At the HSE06@PBE level, a two-dimensional structure of Se2 Sn1 Zn1 (remark: doubtful) shows an electron affinity χ of 3.58 eV. According to GGA-PBE, a two-dimensional structure of Ca1 H4 Mg1 O4 has an electron affinity χ of 1.25 eV. At the GGA-PBEsol level, a two-dimensional structure of Hf1 S5 Se1 Sn2 (+1.2% biaxial strain in its plane) shows an electron affinity χ of 5.63 eV. At the r2SCAN+rVV10 level, a two-dimensional structure of S6 Sn1 Ti1 Zr1 (on the lattice of ZrTiSnSe6) shows an electron affinity χ of 5.75 eV. At the SCAN level, a sheet of PdPtSe2S2 (+2.25% uniaxial strain along a shortest lattice vector, other dimensions held) shows an electron affinity χ of 4.24 eV. According to WC, a two-dimensional structure of ordered AlSe$_{0.5}$S$_{0.5}$ (remark: doubtful) has an electron affinity χ of 4.07 eV. According to BLYP, a two-dimensional structure of As2 S2 Se1 (+2% biaxial strain in its plane) has an electron affinity χ of 3.44 eV. According to GGA-PBE, a two-dimensional structure of vanadium diselenide has an electron affinity χ of 5.31 eV. According to PBE0@PBE, a two-dimensional structure of Ga3 S1 Se1 Te1 (+1.5% biaxial strain in its plane) has an electron affinity χ of 3.50 eV. At the GGA-PBE level, a two-dimensional structure of zirconium disulfide (on the lattice of SnS2) shows an electron affinity χ of 5.27 eV. At the HSE06@PBE level, a two-dimensional structure of tungsten disulfide shows an electron affinity χ of 3.39 eV. According to LDA, a two-dimensional structure of tin diselenide has an electron affinity χ of 5.38 eV. At the GGA-PBE level, a two-dimensional structure of Br6 Cr1 Fe1 (-0.8% biaxial strain in its plane) (remark: not the ground state) shows an electron affinity χ of 6.07 eV. According to r²SCAN, a sheet of ZrPtS2Se2 (-0.75% biaxial strain in its plane) (remark: doubtful) has an electron affinity χ of 4.86 eV. According to HSE06@PBE, a two-dimensional structure of Bi1 La1 O1 S2 (+1.6% biaxial strain in its plane) has an electron affinity χ of 4.31 eV. According to GGA-PBEsol, a two-dimensional structure of ordered W$_{0.5}$Mo$_{0.5}$Te$_{2}$ (+2% biaxial strain in its plane) has an electron affinity χ of 3.92 eV.